Computed values

When TiO2 (space group P3121) (+1% uniaxial strain along [0001], other dimensions held) is calculated with WC, the calculated E_gap is 3.4 eV. Measurements on unstrained TiO2 (phase not stated) find a band gap of 3.1 eV (approximate).

We ran GFN1-xTB (tight binding) on Ge3C (space group P63mc, hexagonal) and found that its average DOS within approximately ±0.2 eV of the Fermi level is 0.126 states/eV per atom, its GH is 31.63 GPa, its isotropic Young's modulus in the Voigt–Reuss–Hill (VRH) scheme is 85.42 GPa, its elastic stiffness constant C11 is 124.9 GPa, its elastic stiffness constant C12 is 86.39 GPa and its elastic stiffness constant C13 is 58.71 GPa.

When Mo4S5SeTe2 (space group P3m1, trigonal) is calculated with LDA, the average DOS within approximately ±0.4 eV of the Fermi level is 0.101 states/eV per atom.

When a two-dimensional crystal of CdCoBr4 (-1% biaxial strain in its plane) is calculated with GGA-PBE, the EA is 5.7 eV.